formula & space group & case & functional & remark & e²Qq/h of ¹¹⁵In [MHz] & N↑ − N↓ in the atom's Voronoi cell [electrons] \\
\hline
bixbyite In$_{2}$O$_{3}$ & Ia-3 & Mg$_{In}$–Mg$_{In}$ pair, charge -1, spin 1/2, on the In site with 6 O at a mean 2.18 Å and the In site with 6 O at a mean 2.19 Å, about C1 symmetry, nucleus: In with 6 O at 2.14 to 2.24 Å, 4.69 Å from the atom with the most spin & r2SCAN on HSE06 geometries & this charge is never the stable one & -80.6 & 0.002 \\
HfO2 & Pca21 & In on Hf's site, charge -2, spin 1/2, about C1 symmetry, nucleus: In with 5 O at 2.15 to 2.41 Å, part of the defect and with the most spin & r2SCAN on HSE06 geometries & this charge is never the stable one; the electron may be partly the host's own & -108 & 0.401 \\